Computed values

When Ag3SiSe4 (space group No. 31) is calculated with r2SCAN+rVV10, the Vzz at the Si nucleus is 0.32 ×10²¹ V/m² and the asymmetry parameter η of the Si EFG tensor is 0.85. We ran HSE06 on ReBr5 (space group No. 2) and found that its calculated electronic band gap is 0.08 eV. When Ta3VMoSe10 (space group No. 160) is calculated with r2SCAN+rVV10, the plasma energy is 1.78 eV, the rms electron group velocity at EF is 2.88 ×10⁵ m/s, the electrical resistivity times electron MFP is 47.0 ×10⁻¹⁶ Ω m², the ħω_p,min is 0.23 eV, the plasma frequency along the direction where it is highest is 2.18 eV and the ρ0λ along the best axis is 31.7 ×10⁻¹⁶ Ω m². When Cr3RhIr4 (space group No. 139) is calculated with r2SCAN + spin-orbit coupling, the magnetocrystalline anisotropy coefficient is -11.0 MJ/m³ and the magnetic anisotropy energy (MAE) is -2.5 meV per magnetic atom. We ran r2SCAN + spin-orbit coupling on GaSF (space group No. 156) and found that its energy separation of the spin-split valence bands is 17 meV and its conduction band spin-splitting energy is 0.00 meV. We ran r2SCAN+U on Mg2FeTaO6 (space group R3) and found that its magnitude of the Fe spin magnetic moment with spin-orbit coupling is 3.95 Bohr magnetons. When Rb2Mg3GeP4 (space group No. 21) is calculated with r2SCAN+rVV10, the electron effective mass along [100] is 0.33 m₀, the electron effective mass along c is 0.34 m₀ and the electron effective mass me* along the b direction is 9.7 m₀. When Sc4RhPd2 (space group No. 65) is calculated with r2SCAN, the R at λ = 450 nm is 33 %, the R at λ = 550 nm is 47 %, the R at λ = 633 nm is 57 % and the R at λ = 650 nm is 58 %. When MgCdSe2 (space group P3m1) is calculated with r2SCAN+rVV10 shifted to the HSE06 gap, the refractive index perpendicular to the c axis at 589 nm is 2.43 and the refractive index along the c axis at 589 nm is 2.42. When Cu3RuCl2F6 (space group C2/m) is calculated with r2SCAN, the net magnetization is 0.25 Bohr magnetons per atom. We ran r2SCAN on Ag3Te (space group No. 139) and found that its Im ε_inter at ħω = 0.5 eV is 20, its Im ε_inter at ħω = 0.75 eV is 20, its Im ε_inter at ħω = 1 eV is 13, its Im ε_inter at ħω = 1.25 eV is 14, its Im ε_inter at ħω = 1.5 eV is 17 and its Im ε_inter at ħω = 2 eV is 18. When TlPb2PuCl8 (space group P2/m) is calculated with r2SCAN+U, the mean net atomic charge of Tl from Bader analysis is 0.77 e, the mean net atomic charge of Pb from Bader analysis is 1.37 e, the mean net atomic charge of Pu from Bader analysis is 2.08 e and the mean net atomic charge of Cl from Bader analysis is -0.70 e.